Calculated properties

With DFT (r2SCAN), we obtain for AgGe2P3 (Cmc21) a net moment of 0.00 μB per atom.

Calculations on NbTi2O6 (C2/m) with r²SCAN+U yield a net moment of 0.00 μB per atom.

With r²SCAN+rVV10, we obtain for Mo2K3O7Br (P63/mmc) a net moment of 0.00 μB per atom.

With PBE0, we obtain for BeCl2 (beryllium chloride) (P213) a net moment of 0.00 μB per atom.

With DFT (r2SCAN), we obtain for Sr2SnO4 (strontium orthostannate) (Cmce) a net moment of 0.00 μB per atom.

Calculations on TlSe (thallium monoselenide) (Fm-3m) with DFT (r2SCAN) yield a net moment of 0.00 μB per atom.

With hybrid DFT (HSE06), we obtain for AlMgAsSe (Pmn21) a net moment of 0.00 μB per atom.

Calculations on PdScO2 (R-3m) with DFT (PBEsol) yield a net moment of 0.00 μB per atom.